Computed values

According to r2SCAN, ScB12 on GaN(0001) has an interface energy of 0.46 J/m².

According to r2SCAN, RhTe on ZnO(000-1) has an interface energy of 0.94 J/m².

According to r2SCAN, ScRh on H-terminated diamond(110) has an interface energy of 0.97 J/m².

At the r2SCAN level, NiSb on Ge(111) shows an interface energy of 0.65 J/m².

At the r2SCAN level, Nb5Si3 on Si(111), with S segregated at the interface shows an interface energy of 1.03 J/m².

At the r2SCAN level, Nb3Ga2 on c-BN(001) shows an interface energy of 4.14 J/m².

According to r2SCAN, TiSi on O-terminated diamond(001) has an interface energy of -4.66 J/m².

According to r2SCAN, ZrMo2 on 4H-SiC(000-1) has an interface energy of 0.51 J/m².